Calculated properties

We ran PBEsol on a Sn substitutional on Al (site 1 of 5) in GaAl5Sb6 (P3m1) (1 in 15) (remark: doubtful: it includes the strain energy of another functional's geometry) and found that its ΔE_sub is 0.92 eV.

When Zr2N2ClBr (R3m) is calculated with PET-OMat-S+D3(BJ) (machine-learned potential) (remark: without LO-TO splitting), the highest optical phonon frequency at Γ is 611 cm^-1.

When IrCu5 (C2/m) is calculated with PET-OMat-S (machine-learned potential), the formation energy from the elements is 0.05 eV atom⁻¹.

When neutral interstitial C in Ta5NbN6 (Pm) (24-atom cell) is calculated with PBE, the DOS near E_F (about ±0.4 eV) is 0.153 states/eV per atom.

We ran r2SCAN+rVV10 on Si substituting for Ge (next to 4 Sn) in SnGe2 (P3m1) (1 in 16) (remark: doubtful: it includes the strain energy of another functional's geometry) and found that its ΔE_sub is 0.23 eV.

When PbGe (F-43m) is calculated with PBEsol, the calculated bandgap energy is 0.00 eV.

As measured, GeO2 (P3221) has a band gap of 6.6 eV (hexagonal, quartz type). When quartz-type GeO2 is calculated with HSE06@PBE, the calculated E_g^dir is 4.935 eV.

When W2As3 (C2/m) is calculated with r2SCAN, the DOS near E_F (about ±0.4 eV) is 0.361 states/eV per atom.